DFT results

Calculations on orthorhombic CaYPtAu (#38) with r²SCAN yield a field gradient Vzz (Pt) of 16.7 ×10²¹ V/m², a field gradient's asymmetry (Pt) of 0.26, a field gradient Vzz (Au) of 15.2 ×10²¹ V/m², a field gradient's asymmetry (Au) of 0.49, a quadrupole coupling size (Au) of 201 MHz and a highest NQR line (Au) of 105 MHz.
With r2SCAN+rVV10, we obtain for monoclinic Rb$_2$Tl$_2$HgBr$_6$ (#12) a field gradient Vzz (Hg) of -1.51 ×10²¹ V/m², a field gradient's asymmetry (Hg) of 0.84, a quadrupole coupling size (Hg) of 14.1 MHz and a highest NQR line (Hg) of 7.83 MHz.
Calculations on tetragonal Ru$_2$RhPt (#99) with r²SCAN yield a field gradient Vzz (Pt) of 4.71 ×10²¹ V/m² and a field gradient's asymmetry (Pt) of 0.00.
With r²SCAN, we obtain for tetragonal LaCoIrSn$_2$ (#129) a field gradient Vzz (La) of 0.76 ×10²¹ V/m², a field gradient's asymmetry (La) of 0.04, a quadrupole coupling size (La) of 3.79 MHz, a highest NQR line (La) of 0.813 MHz, a field gradient Vzz (Co) of -1.40 ×10²¹ V/m² and a field gradient's asymmetry (Co) of 0.70.
Calculations on monoclinic Y$_3$Au$_2$Zn$_4$ (#12) with r²SCAN yield a field gradient Vzz (Au) of 39.9 ×10²¹ V/m², a field gradient's asymmetry (Au) of 0.01, a quadrupole coupling size (Au) of 528 MHz and a highest NQR line (Au) of 264 MHz.
With r²SCAN, we obtain for Ni2PtZn (I4/mmm) a field gradient Vzz (Pt) of -5.35 ×10²¹ V/m² and a field gradient's asymmetry (Pt) of 0.00.
With r²SCAN, we obtain for orthorhombic YIrGa$_4$ (#63) a field gradient Vzz (Ir) of 12.2 ×10²¹ V/m², a field gradient's asymmetry (Ir) of 0.36, a quadrupole coupling size (Ir) of 241 MHz and a highest NQR line (Ir) of 123 MHz.
Calculations on tetragonal CrNiPt$_2$ (#123) with r²SCAN yield a field gradient Vzz (Pt) of 5.41 ×10²¹ V/m² and a field gradient's asymmetry (Pt) of 0.54.
Calculations on monoclinic Na$_2$PaIrO$_6$ (#12) with r²SCAN yield a field gradient Vzz (Ir) of -13.0 ×10²¹ V/m² and a field gradient's asymmetry (Ir) of 0.96.
Calculations on tetragonal Ca$_2$AuIn (#123) with r²SCAN yield a field gradient Vzz (Au) of -1.54 ×10²¹ V/m² and a field gradient's asymmetry (Au) of 0.00.
Calculations on Y2AuGa3 (Cm) with r²SCAN yield a field gradient Vzz (Au) of 18.6 ×10²¹ V/m², a field gradient's asymmetry (Au) of 0.56, a quadrupole coupling size (Au) of 246 MHz and a highest NQR line (Au) of 129 MHz.
Calculations on monoclinic Mg$_3$AuBi (#11) with r²SCAN yield a field gradient Vzz (Au) of 25.1 ×10²¹ V/m², a field gradient's asymmetry (Au) of 0.07, a quadrupole coupling size (Au) of 331 MHz and a highest NQR line (Au) of 166 MHz.
With r²SCAN, we obtain for NbPt2Zn (P4/mmm) a field gradient Vzz (Pt) of 3.45 ×10²¹ V/m² and a field gradient's asymmetry (Pt) of 0.00.
Calculations on monoclinic Fr$_2$AuOH (#11) with r2SCAN+rVV10 yield a field gradient Vzz (Au) of -2.54 ×10²¹ V/m², a field gradient's asymmetry (Au) of 0.51, a quadrupole coupling size (Au) of 33.6 MHz and a highest NQR line (Au) of 17.5 MHz.
With r²SCAN, we obtain for rhombohedral Zr$_6$IrZn (#148) a field gradient Vzz (Ir) of 5.07 ×10²¹ V/m² and a field gradient's asymmetry (Ir) of 0.00.
Calculations on ThIr2Zn2 (P4/mmm) with r²SCAN yield a field gradient Vzz (Ir) of -27.6 ×10²¹ V/m² and a field gradient's asymmetry (Ir) of 0.00.
With r²SCAN, we obtain for orthorhombic La$_2$Pt$_3$ (#64) a field gradient Vzz (La) of -5.20 ×10²¹ V/m².
Calculations on cubic Sr$_2$Ca$_6$Pt (#225) with r²SCAN yield a field gradient Vzz (Sr) of 0.00 ×10²¹ V/m², a field gradient Vzz (Ca) of -2.22 ×10²¹ V/m², a field gradient's asymmetry (Ca) of 0.00, a quadrupole coupling size (Ca) of 2.19 MHz, a highest NQR line (Ca) of 0.470 MHz and a field gradient Vzz (Pt) of 0.00 ×10²¹ V/m².
With r²SCAN, we obtain for monoclinic Ag$_2$IrF$_7$ (#15) a field gradient Vzz (Ir) of -52.3 ×10²¹ V/m², a field gradient's asymmetry (Ir) of 0.18, a quadrupole coupling size (Ir) of 1031 MHz and a highest NQR line (Ir) of 518 MHz.
Calculations on tetragonal SrPt$_2$Au$_4$ (#139) with r²SCAN yield a field gradient Vzz (Au) of 23.2 ×10²¹ V/m², a field gradient's asymmetry (Au) of 0.87, a quadrupole coupling size (Au) of 307 MHz and a highest NQR line (Au) of 171 MHz.
Calculations on LiAuF6 (R-3) with r²SCAN yield a field gradient Vzz (Au) of 0.115 ×10²¹ V/m² and a field gradient's asymmetry (Au) of 0.00.
Calculations on orthorhombic Sc$_3$SiN (#63) with r²SCAN yield a field gradient Vzz (Si) of 4.47 ×10²¹ V/m², a field gradient's asymmetry (Si) of 0.25, a field gradient Vzz (N) of 0.47 ×10²¹ V/m², a field gradient's asymmetry (N) of 0.66, a quadrupole coupling size (N) of 0.232 MHz and a highest NQR line (N) of 0.212 MHz.
Calculations on tetragonal UIr$_2$Si$_2$ (#139) with r²SCAN yield a field gradient Vzz (Ir) of -9.47 ×10²¹ V/m², a field gradient's asymmetry (Ir) of 0.00, a quadrupole coupling size (Ir) of 187 MHz, a highest NQR line (Ir) of 93.4 MHz and a field gradient Vzz (Si) of 0.98 ×10²¹ V/m².
Calculations on BaMg4Ag2Zn (R-3m) with r²SCAN yield a field gradient Vzz (Zn) of 0.67 ×10²¹ V/m², a field gradient's asymmetry (Zn) of 0.00, a quadrupole coupling size (Zn) of 1.98 MHz and a highest NQR line (Zn) of 0.593 MHz.
Calculations on Mn4AuAlC2 (P-6m2) with r²SCAN yield a field gradient Vzz (Au) of -16.3 ×10²¹ V/m², a field gradient's asymmetry (Au) of 0.00, a quadrupole coupling size (Au) of 216 MHz and a highest NQR line (Au) of 108 MHz.
Calculations on tetragonal MgPt$_4$In$_3$ (#139) with r²SCAN yield a field gradient Vzz (Pt) of -12.6 ×10²¹ V/m² and a field gradient's asymmetry (Pt) of 0.04.
With r²SCAN, we obtain for monoclinic Sr$_5$PdPt (#11) a field gradient Vzz (Pt) of -7.14 ×10²¹ V/m² and a field gradient's asymmetry (Pt) of 0.72.
Calculations on alpha-NaHg with r²SCAN yield a field gradient Vzz (Hg) of 6.58 ×10²¹ V/m², a field gradient's asymmetry (Hg) of 0.22, a quadrupole coupling size (Hg) of 61.6 MHz and a highest NQR line (Hg) of 31.0 MHz.
With r²SCAN, we obtain for FeCo4Ir (P4/mmm) a field gradient Vzz (Fe) of -0.13 ×10²¹ V/m², a field gradient Vzz (Ir) of 4.65 ×10²¹ V/m², a field gradient's asymmetry (Ir) of 0.00, a quadrupole coupling size (Ir) of 91.7 MHz and a highest NQR line (Ir) of 45.8 MHz.
Calculations on monoclinic NaMoO$_2$ (#13) with r2SCAN+U yield a field gradient Vzz (Na) of -0.54 ×10²¹ V/m², a field gradient's asymmetry (Na) of 0.05, a quadrupole coupling size (Na) of 1.35 MHz, a highest NQR line (Na) of 0.675 MHz, a field gradient Vzz (Mo) of 1.44 ×10²¹ V/m² and a field gradient's asymmetry (Mo) of 0.74.
With r²SCAN, we obtain for tetragonal FePtAl$_2$ (#123) a field gradient Vzz (Pt) of 22.8 ×10²¹ V/m² and a field gradient's asymmetry (Pt) of 0.00.
Calculations on tetragonal GdOs$_2$Si$_2$ (#139) with r²SCAN yield a field gradient Vzz (Os) of 18.6 ×10²¹ V/m² and a field gradient's asymmetry (Os) of 0.00.